Simulation summary

| crystal | system | functional | remark | result |
|---|---|---|---|---|
| dehydrated surface of amorphous SiO2 bearing strained, exposed Si centers and 1.4 free OH groups per square nanometer | reaction BuSH → SBu* + H* (by S-H scission, opening one of the surface's Si-O bonds; BuSH = butanethiol), surface cell area 1.45 nm², p = 10 Pa | transition-state theory on r2SCAN+rVV10 | this method missed its lab check on sticking probabilities; one patch of a glass that a learned potential made; the product can fall back, so it assumes a further step that takes 1 s; the slab has a lower form | log10(net TOF / s⁻¹) at 150 °C, without competing reactions 4.4; log10(net TOF / s⁻¹) at 250 °C, without competing reactions 3.8; log10(net TOF / s⁻¹) at 350 °C, without competing reactions 1.0; log10(net TOF / s⁻¹) at 450 °C, without competing reactions -1.0 |
| amorphous Si3N4 with 4.3×10¹⁴ cm⁻² NH2 and 4.3×10¹⁴ cm⁻² NH | reaction CHO2* + H2 → HCOOH + H* at a full inhibitor layer of HCOOH (bound by HCOOH + NH2* → CHO2* + NH3; 4.3 per nm²), surface cell area 1.16 nm², p = 10 Pa | transition-state theory on ωB97M-V//r2SCAN+rVV10 | r2SCAN+rVV10 missed its lab check on layers' densities and losses; its edge-sharing tetrahedra may be unusually reactive; one patch of a glass that a learned potential made; the loss may only thin the layer; the slab has a lower form | log10(net TOF / s⁻¹) at 150 °C, without competing reactions -23.3; log10(net TOF / s⁻¹) at 250 °C, without competing reactions -18.4; log10(net TOF / s⁻¹) at 350 °C, without competing reactions -15.0; log10(net TOF / s⁻¹) at 450 °C, without competing reactions -12.6 |
| amorphous HfO2 with 6.7 OH/nm² | reaction [C4H9S]* + Hf(NMe2)4 → NMe2* + [C4H9S]Hf(NMe2)3 (Hf(NMe2)4 = tetrakis(dimethylamido)hafnium) at a full inhibitor layer of butanethiol (bound by BuSH + OH* → C4H9S* + H2O; 3.3 per nm²), surface cell area 1.19 nm², p = 10 Pa | transition-state theory on ωB97M-V//r2SCAN+rVV10 | not checked against measurements; from a constrained structure, not a true saddle; one patch of a glass that a learned potential made; with estimated vibrations | log10(net TOF / s⁻¹) at 150 °C, without competing reactions -7.3; log10(net TOF / s⁻¹) at 250 °C, without competing reactions -7.4; log10(net TOF / s⁻¹) at 350 °C, without competing reactions -7.5 |
| Cu(111) (clean surface) | reaction RuO4 → RuO3* + O* at a full inhibitor layer of butylphosphonic acid (bound by BuPO3H2 → PC4H10O3* + ½ H2; 5.4 per nm²), surface cell area 1.48 nm², p = 10 Pa | transition-state theory on optB88-vdW//r2SCAN+rVV10 | not checked against measurements; a higher saddle may lie on the way; from a constrained structure, not a true saddle; the adsorbed precursor is ionized, so this holds only at about one per cell; the inhibitors move aside, over an unknown barrier; the product can fall back, so it assumes a further step that takes 1 s; with estimated vibrations | log10(net TOF / s⁻¹) at 150 °C, without competing reactions -29.8; log10(net TOF / s⁻¹) at 250 °C, without competing reactions -26.5; log10(net TOF / s⁻¹) at 350 °C, without competing reactions -24.2 |
| Ru(0001) (clean surface) | reaction [C4H10O3P]* + MoCl5 → Cl* + [C4H10O3P]MoCl4* at a full inhibitor layer of butylphosphonic acid (bound by BuPO3H2 → PC4H10O3* + ½ H2; 5.7 per nm²), less one molecule per cell,, surface cell area 1.57 nm², p = 10 Pa | transition-state theory on r2SCAN+rVV10 | not checked against measurements; each molecule is taken to wait as the bound ion; from a constrained structure, not a true saddle; includes a rearrangement of the surface; other bonds change too; the adsorbed precursor is ionized, so this holds only at about one per cell; the reference layer relaxed to a lower form; the top may be a constrained point on the way into the layer; with estimated vibrations | log10(net TOF / s⁻¹) at 250 °C, without competing reactions 1.9; log10(net TOF / s⁻¹) at 400 °C, without competing reactions 3.8; log10(net TOF / s⁻¹) at 550 °C, without competing reactions 3.9 |
| W(110) (clean surface) | reaction MoCp2H2 → MoH(C5H5)2* + H* (MoCp2H2 = bis(cyclopentadienyl)dihydridomolybdenum) at a full inhibitor layer of (dimethylamino)trimethylsilane (bound by SiMe3(NMe2) → SiC5H14N* + ½ H2; 2.0 per nm²), surface cell area 1.48 nm², p = 10 Pa | transition-state theory on rev-vdW-DF2//r2SCAN+rVV10 | not checked against measurements; from a constrained structure, not a true saddle; the inhibitors move aside, over an unknown barrier; the top may be a constrained point on the way into the layer; with estimated vibrations | log10(net TOF / s⁻¹) at 150 °C, without competing reactions -8.7; log10(net TOF / s⁻¹) at 250 °C, without competing reactions -7.2; log10(net TOF / s⁻¹) at 350 °C, without competing reactions -6.2 |
| amorphous Al2O3 with 7.2 OH per nm² | reaction O-H* + SiMe2(C2H4CF3)(NMe2) → O-SiMe2(C2H4CF3)* + HNMe2 (SiMe2(C2H4CF3)(NMe2) = (dimethylamino)dimethyl(3,3,3-trifluoropropyl)silane), 1.11 nm² cell, gas at 10 Pa | transition-state theory on optB88-vdW//r2SCAN+rVV10 | r2SCAN+rVV10 missed its lab check on sticking probabilities; a higher saddle may lie on the way; one patch of a glass that a learned potential made; the saddle covers only part of the step; the slab has a lower form | log10(net TOF / s⁻¹) at 150 °C, without competing reactions 1.7; log10(net TOF / s⁻¹) at 250 °C, without competing reactions 0.6; log10(net TOF / s⁻¹) at 350 °C, without competing reactions -0.4; log10(net TOF / s⁻¹) at 450 °C, without competing reactions -1.1 |
| clean (100) surface of TiN | reaction TiCl4 → TiCl3* + Cl* at a full inhibitor layer of acetic acid (bound by AcOH → C2H3O2* + ½ H2; 5.6 per nm²), less one molecule per cell,, surface cell area 1.78 nm², p = 10 Pa | transition-state theory on r2SCAN+rVV10 | not checked against measurements; from a constrained structure, not a true saddle; the product can fall back, so it assumes a further step that takes 1 s; with estimated vibrations | log10(net TOF / s⁻¹) at 150 °C, without competing reactions -3.6; log10(net TOF / s⁻¹) at 250 °C, without competing reactions -2.8; log10(net TOF / s⁻¹) at 350 °C, without competing reactions -2.2 |